First-principles data

C1 N1 Ti4 (Cmmm, no. 65) / DFT-PBE / lattice constant a 7.053 Å / lattice constant b 7.056 Å / lattice constant c 3.087 Å / density 4.701 g/cm³ / mean distance to the nearest neighbour 2.095 Å / shortest distance between two atoms 2.090 Å
Al2 As2 Ga1 Sb1 (P3m1, no. 156), neutral V_As defect (next to 1 Al and 3 Ga), 24-atom cell, from the pure elements / SevenNet-l3i5 (machine-learned potential) / defect formation energy 2.63 eV